{"formula": "Y4NiTe3", "sg": "Cmmm", "xc": "HSE06 hybrid DFT", "largest sphere-integrated Ni moment magnitude [μB]": 0.36, "largest sphere-integrated Y moment magnitude [μB]": 0.13}
{"formula": "In4Sn5Bi", "sg": "P4/mmm", "xc": "r2SCAN meta-GGA", "In 5s contribution to N(EF) in states per eV per In atom": 0.14, "In 5p contribution to N(EF) in states per eV per In atom": 0.23, "Sn 5s contribution to N(EF) in states per eV per Sn atom": 0.077, "Sn 5p contribution to N(EF) in states per eV per Sn atom": 0.42, "Bi 6s contribution to N(EF) in states per eV per Bi atom": 0.030, "Bi 6p contribution to N(EF) in states per eV per Bi atom": 0.48}
{"formula": "Cu2(CH4N2S)(CN)2", "sg": "P21", "xc": "r2SCAN meta-GGA", "formation energy per atom [eV/atom]": -0.02}
{"formula": "Co2Sn3S3", "sg": "R-3", "xc": "r2SCAN meta-GGA", "calculated rate of change of the minimum vertical gap with the natural logarithm of volume [eV]": -2.19, "bulk modulus [GPa]": 99.4}
{"formula": "Tl2NbCl6", "sg": "I4/mmm", "xc": "HSE06 hybrid DFT", "calculated minimum direct band gap [eV]": 1.61}
{"formula": "ZrTi2Ni3PdAs4", "sg": "Pm", "xc": "r2SCAN meta-GGA", "first-neighbor distance r(Ni–As) [angstrom]": 2.32, "first-neighbor distance r(Pd–As) [angstrom]": 2.47, "first-neighbor distance r(Ti–As) [angstrom]": 2.48, "first-neighbor distance r(Zr–As) [angstrom]": 2.67}
{"formula": "Ti5Fe4Al", "sg": "P4/mmm", "xc": "r2SCAN meta-GGA", "reflectance trough wavelength [nm]": 440, "reflectance at the dip [%]": 48}
{"formula": "ScVO2Cl2", "sg": "Pmm2", "xc": "HSE06 hybrid DFT", "largest sphere-integrated V moment magnitude [μB]": 1.56}